DFT results

compound; case; theory; remark; result
amorphous oxide of In and Ga in the atomic ratio 2:1; O atom (bonded to 4 In at 2.13 to 2.25 Å), defect-free quenched configuration #5; LAK on r²SCAN geometries; "such values missed their lab check; a learned potential made the glass"; quadrupole coupling C_Q of ¹⁷O -1.69 MHz
amorphous oxide of Ga and Zn in the atomic ratio 1:2; "O atom (bonded to 2 Ga and 1 Zn; 3.05 Å from the defect) at an O vacancy (charge +2; the missing O was bonded to 3 Zn; nearest metals Zn at 1.8 Å, Zn at 1.9 Å, Ga at 3.0 Å, Ga at 3.1 Å and Ga at 3.2 Å)"; LAK on r²SCAN geometries; "such values missed their lab check; a learned potential made the glass; includes a lasting rearrangement of the glass"; quadrupole coupling C_Q of ¹⁷O 5.25 MHz
amorphous oxide of In and Zn in the atomic ratio 1:2; "O atom (of a hydroxyl; neighbours Zn at 1.92 Å (which has 4 O), In at 2.14 Å (4 O); H at 0.984 Å; 0.98 Å from the defect) at interstitial H (charge -1; as a hydroxyl; nearest metals Zn at 2.4 Å, Zn at 2.4 Å, In at 2.6 Å, In at 2.7 Å and Zn at 2.7 Å)"; r2SCAN meta-GGA; "such values missed their lab check; a learned potential made the glass; it may ionize in a larger cell; metals trap two of the electrons, and in HSE06 such forms are almost never as stable as charge +1; includes a lasting rearrangement of the glass; the sign means little, as η is near 1"; "quadrupole coupling C_Q of ¹⁷O -5.27 MHz; field-gradient asymmetry η 0.87"
amorphous In-Ga oxide (In:Ga = 1:5); "O atom (neighbours Ga at 1.81 Å (which has 4 O), Ga at 1.89 Å (5 O), Ga at 2.00 Å (4 O); 2.4 Å from the defect) at an O vacancy with one H 4.1 Å away (charge +1; as H on metal; the missing O was bonded to 3 Ga; the metals nearest to the vacant site are Ga at 2.2 Å, Ga at 2.6 Å, Ga at 2.9 Å, Ga at 3.1 Å and Ga at 3.1 Å)"; r2SCAN meta-GGA; "such values missed their lab check; a learned potential made the glass"; "quadrupole coupling C_Q of ¹⁷O 3.87 MHz; field-gradient asymmetry η 0.73"
amorphous In-Zn oxide (In:Zn = 1:5); "O atom (bonded to 2 In and 2 Zn; 3.80 Å from the defect) at interstitial H (charge +1; as a hydroxyl; nearest metals In at 2.5 Å, Zn at 2.5 Å, Zn at 2.6 Å, Zn at 2.8 Å and Zn at 2.8 Å)"; LAK on r²SCAN geometries; "such values missed their lab check; a learned potential made the glass; includes a lasting rearrangement of the glass"; quadrupole coupling C_Q of ¹⁷O 2.52 MHz
amorphous mixed oxide of indium, gallium and zinc in the atomic proportions 1:2:1; "O atom (bonded to 2 Ga and 1 Zn; 3.58 Å from the defect) at interstitial H (charge +1; as a hydroxyl; nearest metals Zn at 2.3 Å, In at 2.4 Å, Ga at 2.6 Å, In at 2.6 Å and Ga at 2.8 Å)"; r2SCAN meta-GGA; "such values missed their lab check; a learned potential made the glass"; "quadrupole coupling C_Q of ¹⁷O 5.87 MHz; field-gradient asymmetry η 0.80"
a-Ga₂O₃; "O atom (bonded to 3 Ga; 2.73 Å from the defect) at an O vacancy (charge 0; the missing O was bonded to 3 Ga; nearest metals Ga at 1.6 Å, Ga at 1.6 Å, Ga at 2.7 Å, Ga at 3.1 Å and Ga at 3.6 Å)"; r2SCAN meta-GGA; "such values missed their lab check; a learned potential made the glass"; "quadrupole coupling C_Q of ¹⁷O 6.17 MHz; field-gradient asymmetry η 0.46"
amorphous Ga-Zn oxide (Ga:Zn = 5:1); "O atom (bonded to 2 Ga; to 2 Ga and 1 Zn without the defect; 1.48 Å from the defect) at interstitial H (charge -1; as a hydroxyl; nearest metals Zn at 2.5 Å, Ga at 2.5 Å, Ga at 2.6 Å, Ga at 2.6 Å and Ga at 2.8 Å)"; r2SCAN meta-GGA; "such values missed their lab check; a learned potential made the glass; metals trap two of the electrons"; "quadrupole coupling C_Q of ¹⁷O -5.26 MHz; field-gradient asymmetry η 0.21"
amorphous Ga-Zn oxide (Ga:Zn = 1:1); "O atom (bonded to 2 Ga and 1 Zn; 3.10 Å from the defect) (the higher in coupling of 2 such) at an O vacancy (charge 0; the missing O was bonded to 1 Ga and 3 Zn; nearest metals Zn at 1.4 Å, Zn at 1.8 Å, Zn at 2.1 Å, Ga at 2.2 Å and Ga at 3.5 Å)"; r2SCAN meta-GGA; "such values missed their lab check; a learned potential made the glass"; "quadrupole coupling C_Q of ¹⁷O 5.39 MHz; field-gradient asymmetry η 0.15"
amorphous In-Ga oxide (In:Ga = 3:1); "O atom (bonded to 2 In and 1 Ga; 3.18 Å from the defect) at an O vacancy (charge 0; the missing O was bonded to 4 In; nearest metals In at 1.7 Å, In at 2.3 Å, In at 2.6 Å, In at 2.7 Å and Ga at 2.9 Å)"; LAK on r²SCAN geometries; "such values missed their lab check; a learned potential made the glass; it may ionize in a larger cell"; quadrupole coupling C_Q of ¹⁷O 3.51 MHz
amorphous oxide of In and Zn in the atomic ratio 1:3; "O atom (bonded to 1 In and 3 Zn; 3.40 Å from the defect) at an O vacancy holding one H (charge -1; as H on metal; the missing O was bonded to 1 In and 3 Zn; nearest metals Zn at 1.9 Å, Zn at 2.1 Å, Zn at 2.1 Å, In at 2.2 Å and Zn at 3.1 Å)"; HSE06 on r²SCAN geometries; "such values missed their lab check; a learned potential made the glass; it may ionize in a larger cell; metals trap two of the electrons, and in HSE06 such forms are almost never as stable as charge +1; the sign means little, as η is near 1"; quadrupole coupling C_Q of ¹⁷O 2.12 MHz
amorphous mixed oxide of indium, gallium and zinc in the atomic proportions 2:1:3; "O atom (bonded to 1 In, 1 Ga and 2 Zn; 3.09 Å from the defect) at interstitial H (charge -1; as a hydroxyl; nearest metals Zn at 2.5 Å, Zn at 2.6 Å, In at 2.8 Å, Ga at 3.0 Å and In at 3.2 Å)"; r2SCAN meta-GGA; "such values missed their lab check; a learned potential made the glass; it may ionize in a larger cell; metals trap two of the electrons, and in HSE06 such forms are almost never as stable as charge +1; includes a lasting rearrangement of the glass; the sign means little, as η is near 1"; "quadrupole coupling C_Q of ¹⁷O -2.11 MHz; field-gradient asymmetry η 0.92"
amorphous mixed oxide of indium, gallium and zinc in the atomic proportions 3:1:1; O atom (bonded to 3 In at 2.08 to 2.18 Å), defect-free quenched configuration #7; r²SCAN with semicore states; "such values missed their lab check; a learned potential made the glass"; quadrupole coupling C_Q of ¹⁷O 4.66 MHz
amorphous mixed oxide of indium, gallium and zinc in the atomic proportions 1:1:2; "O atom (bonded to 3 In and 1 Zn; 3.07 Å from the defect) at interstitial H (charge -1; as H on metal; nearest metals Zn at 1.7 Å, Ga at 1.7 Å, Zn at 2.6 Å, Ga at 3.2 Å and In at 3.3 Å)"; LAK on r²SCAN geometries; "such values missed their lab check; a learned potential made the glass; usually not the lowest form at this charge; includes a lasting rearrangement of the glass"; quadrupole coupling C_Q of ¹⁷O -1.93 MHz
amorphous In-Zn oxide (In:Zn = 2:1); O atom (bonded to 3 In at 2.08 to 2.13 Å), defect-free, quenched sample 8; r²SCAN with semicore states; "such values missed their lab check; a learned potential made the glass"; quadrupole coupling C_Q of ¹⁷O 3.50 MHz
amorphous oxide of In and Zn in the atomic ratio 5:1; O atom (bonded to 4 In at 2.18 to 2.31 Å), defect-free quenched configuration #4; LAK on r²SCAN geometries; "such values missed their lab check; a learned potential made the glass"; quadrupole coupling C_Q of ¹⁷O -0.88 MHz
amorphous mixed oxide of indium, gallium and zinc in the atomic proportions 2:3:1; "O atom (bonded to 3 Ga; 2.56 Å from the defect) at an O vacancy (charge 0; the missing O was bonded to 1 In and 2 Ga; nearest metals Ga at 1.6 Å, In at 1.7 Å, Ga at 2.8 Å, Ga at 3.2 Å and Ga at 3.6 Å)"; r2SCAN meta-GGA; "such values missed their lab check; a learned potential made the glass; includes a lasting rearrangement of the glass"; "quadrupole coupling C_Q of ¹⁷O 3.44 MHz; field-gradient asymmetry η 0.74"
amorphous mixed oxide of indium, gallium and zinc in the atomic proportions 5:1:6; "O atom (bonded to 1 In and 3 Zn; 2.51 Å from the defect) at an O vacancy with one H 2.5 Å away (charge -1; as H on metal; the missing O was bonded to 2 In and 2 Zn; the metals nearest to the vacant site are In at 1.6 Å, In at 1.9 Å, In at 2.5 Å, Zn at 2.5 Å and Zn at 2.8 Å)"; HSE06 on r²SCAN geometries; "such values missed their lab check; a learned potential made the glass; it may ionize in a larger cell; metals trap two of the electrons, and in HSE06 such forms are almost never as stable as charge +1; includes a lasting rearrangement of the glass"; quadrupole coupling C_Q of ¹⁷O 2.42 MHz
amorphous Ga-Zn oxide (Ga:Zn = 2:1); O atom (bonded to 3 Ga at 1.84 to 1.94 Å), defect-free, quenched sample 4; LAK on r²SCAN geometries; "such values missed their lab check; a learned potential made the glass"; quadrupole coupling C_Q of ¹⁷O 3.94 MHz
amorphous InGaZnO4; "O atom (neighbours Ga at 1.85 Å (which has 4 O), In at 2.12 Å (5 O), In at 2.14 Å (5 O); 3.62 Å from the defect) at an O vacancy with one H 2.4 Å away (charge -1; as H on metal; the missing O was bonded to 3 In and 1 Ga; the metals nearest to the vacant site are Ga at 1.4 Å, In at 1.9 Å, In at 2.1 Å, In at 2.5 Å and Ga at 3.4 Å)"; LAK on r²SCAN geometries; "such values missed their lab check; a learned potential made the glass; it may ionize in a larger cell; metals trap two of the electrons, and in HSE06 such forms are almost never as stable as charge +1"; "quadrupole coupling C_Q of ¹⁷O 4.11 MHz; field-gradient asymmetry η 0.39"
amorphous mixed oxide of indium, gallium and zinc in the atomic proportions 1:3:6; "O atom (bonded to 2 Ga and 2 Zn; to 1 Ga and 2 Zn without the defect; 2.74 Å from the defect) at an O vacancy with one H 2.5 Å away (charge -1; as H on metal; the missing O was bonded to 1 Ga and 2 Zn; the metals nearest to the vacant site are Zn at 1.3 Å, Ga at 1.7 Å, Ga at 2.8 Å, Zn at 2.9 Å and Zn at 3.4 Å)"; r2SCAN meta-GGA; "such values missed their lab check; a learned potential made the glass; metals trap two of the electrons, and in HSE06 such forms are almost never as stable as charge +1"; "quadrupole coupling C_Q of ¹⁷O -2.24 MHz; field-gradient asymmetry η 0.42"
amorphous mixed oxide of indium, gallium and zinc in the atomic proportions 2:1:2; "O atom (bonded to 2 In and 1 Ga; 3.83 Å from the defect) at interstitial H (charge +1; as a hydroxyl; nearest metals Ga at 2.4 Å, Zn at 2.4 Å, Ga at 2.9 Å, Zn at 3.0 Å and In at 3.3 Å)"; HSE06 on r²SCAN geometries; "such values missed their lab check; a learned potential made the glass"; quadrupole coupling C_Q of ¹⁷O 6.07 MHz
amorphous oxide of In and Ga in the atomic ratio 1:2; "O atom (bonded to 3 Ga; 2.76 Å from the defect) at an O vacancy (charge 0; the missing O was bonded to 2 In and 1 Ga; nearest metals Ga at 1.6 Å, In at 1.7 Å, In at 2.7 Å, In at 2.9 Å and Ga at 3.4 Å)"; LAK on r²SCAN geometries; "such values missed their lab check; a learned potential made the glass; the sign means little, as η is near 1"; quadrupole coupling C_Q of ¹⁷O -4.31 MHz
amorphous In-Ga-Zn oxide (In:Ga:Zn = 1:3:2); "O atom (bonded to 1 In, 2 Ga and 1 Zn; 3.66 Å from the defect) at interstitial H (charge -1; as H on metal; nearest metals Zn at 1.8 Å, In at 2.0 Å, Zn at 2.6 Å, Ga at 2.8 Å and Ga at 2.9 Å)"; HSE06 on r²SCAN geometries; "such values missed their lab check; a learned potential made the glass; usually not the lowest form at this charge"; quadrupole coupling C_Q of ¹⁷O -2.23 MHz
amorphous mixed oxide of indium, gallium and zinc in the atomic proportions 3:2:1; "O atom (bonded to 2 Ga and 2 Zn; 3.96 Å from the defect) at interstitial H (charge +1; as a hydroxyl; nearest metals In at 2.5 Å, Zn at 2.5 Å, Zn at 2.8 Å, In at 2.9 Å and In at 3.0 Å)"; LAK on r²SCAN geometries; "such values missed their lab check; a learned potential made the glass"; quadrupole coupling C_Q of ¹⁷O 3.05 MHz
amorphous mixed oxide of indium, gallium and zinc in the atomic proportions 1:4:1; "O atom (bonded to 1 In and 2 Ga; 3.22 Å from the defect) at an O vacancy holding one H (charge -1; as H on metal; the missing O was bonded to 1 In, 1 Ga and 1 Zn; nearest metals Ga at 1.5 Å, In at 1.8 Å, Zn at 2.3 Å, In at 3.4 Å and Ga at 3.6 Å)"; HSE06 on r²SCAN geometries; "such values missed their lab check; a learned potential made the glass; metals trap two of the electrons, and in HSE06 such forms are almost never as stable as charge +1"; quadrupole coupling C_Q of ¹⁷O 6.50 MHz
amorphous mixed oxide of indium, gallium and zinc in the atomic proportions 10:1:1; "O atom (bonded to 3 In and 1 Zn; 3.42 Å from the defect) at an O vacancy holding one H (charge -1; as H on metal; the missing O was bonded to 4 In; nearest metals In at 1.7 Å, In at 1.9 Å, In at 2.6 Å, In at 2.6 Å and In at 4.0 Å)"; LAK on r²SCAN geometries; "such values missed their lab check; a learned potential made the glass; it may ionize in a larger cell; metals trap two of the electrons, and in HSE06 such forms are almost never as stable as charge +1"; quadrupole coupling C_Q of ¹⁷O 2.61 MHz
amorphous oxide of In and Ga in the atomic ratio 1:1; "O atom (bonded to 2 In and 1 Ga; 3.22 Å from the defect) at an O vacancy (charge 0; the missing O was bonded to 2 In and 1 Ga; nearest metals Ga at 1.6 Å, In at 2.0 Å, In at 2.3 Å, In at 3.6 Å and In at 3.7 Å)"; LAK on r²SCAN geometries; "such values missed their lab check; a learned potential made the glass"; quadrupole coupling C_Q of ¹⁷O 3.64 MHz
amorphous mixed oxide of indium, gallium and zinc in the atomic proportions 4:1:1; O atom (bonded to 1 In, 1 Ga and 2 Zn at 1.90 to 2.22 Å), defect-free quenched configuration #6; r²SCAN with semicore states; "such values missed their lab check; a learned potential made the glass; the sign means little, as η is near 1"; quadrupole coupling C_Q of ¹⁷O -3.23 MHz